Computed values

amorphous Al61Si34B5 oxynitride with 42% N / r2SCAN (remark: a learned potential made the glass) / total dielectric constant (electronic + ionic): 8.087
amorphous In0.64Si0.2Zn0.16O1.52 / r2SCAN (remark: a learned potential made the glass) / total dielectric constant (electronic + ionic): 13.721